crystal, space group, case, observed, theory, remark, result
zinc-blende indium(III) antimonide (110), "F4̄3m, cubic", 11.4 Å slab, "ionisation energy = 4.77 eV (single crystal, (110) face, 300 K, p-type, 5e14 cm-3, photoelectric emission)", HSE06, -, ionization potential 4.89 eV
cesium hexaiodostannate(IV), "Fm3̄m, cubic", "(111) slab, 13.9 Å slab", -, PET-OMat-S (machine-learned potential), -, surface energy 0.02 J/m²
Al6GaBAs8, P3m1, -, -, PBE+D3, -, calculated band gap 0.24 eV
YCoGa₅, "P4/mmm, tetragonal", "Sr_Y, on 1 of 4 sublattice sites", -, PET-OMat-S (machine-learned potential), -, substitution energy 1.57 eV
Na₂CdPb (110), "F4̄3m, cubic", 8.0 Å slab, -, PBE, -, density of states within about 0.2 eV of the Fermi level 0.512 states/eV per atom
AuBe5-type ZrNi₅, -, "V_Ni[0] (16-fold site), 24-atom simulation cell", -, PBE, -, net spin moment of the cell 0.566 μB; largest spin moment on one atom 0.099 μB
Na₄SSe (101), "P4/mmm, tetragonal", 3.8 Å slab, -, AM05, -, ionization potential 3.61 eV
HfSn2, P6222, -, -, PET-OMAD-S (machine-learned potential), -, volume 21.8 Å³ per atom
Ca₄PAsI₂ (010), "C2/m, monoclinic", 6.5 Å slab, -, HSE06@PBE, -, ionization potential 3.89 eV
ZrMoN2, P3m1, "neutral Mo vacancy, under -0.5% of biaxial strain in the (0001) plane (on the ordered crystal's own axes), 36-atom cell, from the pure elements", -, PBEsol, -, defect formation energy 0.67 eV
InS, C2/m, "sheet, 1 layer", -, LDA, -, ionization potential 5.97 eV
MnFeNi2Pt4, I4/mmm, -, -, PET-OMat-S (machine-learned potential), -, shear modulus (Hill average) 90.90 GPa; Young's modulus (Hill average) 225.7 GPa; highest zone-centre vibration of the computed cell 249.0 cm⁻¹; Poisson's ratio (Hill average) 0.242; longitudinal speed of sound in a polycrystal 4.191 km/s; transverse speed of sound in a polycrystal 2.446 km/s
Cu₂InAlO₄ (112̄0), "R3̄m, rhombohedral", 4.6 Å slab, -, PBE, -, ionization potential 4.47 eV
HfSn₂Te₅Se, -, nanosheet, -, PBEsol, -, density of states within about 0.4 eV of the Fermi level 0.326 states/eV per atom
Ga₂NP (112̄0), "R3m, rhombohedral", 3.5 Å slab, -, PBE+D4, -, calculated band gap 2.41 eV
GaAlNP (112̄0), "R3m, rhombohedral", 5.2 Å slab, -, r2SCAN, doubtful: it includes the strain energy of another functional's geometry, surface energy 0.79 J/m²
HZO, "P2₁, monoclinic", -, -, HSE06@PBE, -, calculated band gap 6.06 eV
SnSi7C8, Pm, "neutral C interstitial, 32-atom cell, from the pure elements", -, PBE, -, defect formation energy 5.06 eV
t-hafnium dioxide (100), -, 10.8 Å slab, -, PW91, -, ionization potential 6.03 eV
Ca₂AgSi, -, "(010) surface slab, thickness ≈ 8 Å, indices referred to the ordered cell, Hg substituted for the outermost Ag", -, LDA, -, calculated band gap 0.00 eV
Ti₄PdPt₃Si₄, "P4̄3m, cubic", -, -, AM05, -, calculated band gap 0.85 eV
ZrSi2-type hafnium disilicide (001), -, 7.3 Å slab, -, r2SCAN, -, density of states within about 0.2 eV of the Fermi level 0.327 states/eV per atom
nickel cobalt sulfide, "I4₁/amd, tetragonal", "Pb_Co, on 1 of 8 sublattice sites", -, LDA, -, density of states within about 0.4 eV of the Fermi level 0.654 states/eV per atom
Sb₄SSe₃Te₂, "P1, triclinic", "V_Se[0] (site 3 of 3), 30-atom simulation cell", -, rev-vdW-DF2, -, mean outward shift of the defect site's first shell of neighbours -0.144 Å; largest shift of a host atom 0.480 Å
NaBeAs, P63/mmc, "(11-20) surface, 5.7 Å film", -, SCAN, -, calculated smallest direct gap 1.658 eV
hafnium mononitride (101̄0), "P6₃/mmc, hexagonal", 10.9 Å slab, HfN (Fm-3m): work function = 3.7 eV, LDA, -, work function 3.96 eV
Sn2PbGeSi4O16, Cm, -, -, PBEsol, -, mean electron mass 0.31 electron masses
molybdenum mononitride, "P31c, trigonal", "O_N (site 2 of 2), on 1 of 16 sublattice sites", -, PBE, doubtful: it includes the strain energy of another functional's geometry, substitution energy -0.88 eV
MgLiP, P-62m, -, -, HSE06@PBE, -, calculated smallest direct gap 1.292 eV
L12 Fe3Ni, Pm-3m, "(111) surface, 10.0 Å film", -, PBEsol, -, net moment 1.88 μB per atom
vanadium disulfide, "R3̄m, rhombohedral", "nanosheet, 2 monolayers", -, PBE+D3(BJ), -, work function 5.48 eV
CuI, P3m1, "sheet, 1 layer", CuI (F-43m): electron affinity = 3 eV, PBE+D3, -, electron affinity 2.38 eV